DFT results

the reaction of F⁻ with Si(NH2)2-NH in ring Si(NH2)2NH(SiH2NH)3 in water, cleaving the Si-N bond (cluster model of silicon nitride) (3 additional explicit water molecules, 1 M etchant, associative mechanism) was studied in ωB97M-V/SMD//B3LYP-D4 (remark: this method missed its lab check), where its electronic energy of TS3 (Si-N bond cleavage) relative to the separated reactants equals 9.3 kJ mol⁻¹ and its electronic energy ΔE of the product complex referenced to the free reactants equals -74.5 kJ mol⁻¹.